First-principles data

Within PET-OMat-S (machine-learned potential), Hf3Te2Se in R32 is found to have a formation enthalpy of -0.79 eV atom⁻¹.
Within MACE-MPA-0 (machine-learned potential), Ni2Cu in #71 is found to have a formation enthalpy of 0.04 eV atom⁻¹.
IrPb in P63/mmc was studied in rev-vdW-DF2 (remark: doubtful: it includes the strain energy of another functional's geometry), where its formation enthalpy equals 0.27 eV atom⁻¹.
BaSrMg4O6 in C2/m was studied in DFT (PBEsol), where its formation enthalpy equals -2.51 eV atom⁻¹.
Within mBEEF, Ba2Pd4Zn3Ga in #115 (remark: doubtful: it includes the strain energy of another functional's geometry) is found to have a formation enthalpy of -0.62 eV atom⁻¹.
Within MACE-MPA-0 (machine-learned potential), Lu2Cu2SrPbTe6 in #38 is found to have a formation enthalpy of -0.95 eV atom⁻¹.
Within r²SCAN+rVV10, PtZrSnSe6 in #162 is found to have a formation enthalpy of -0.80 eV atom⁻¹.
Within DFT (PBEsol), WPdNi2Ge2 in P4mm is found to have a formation enthalpy of -0.18 eV atom⁻¹.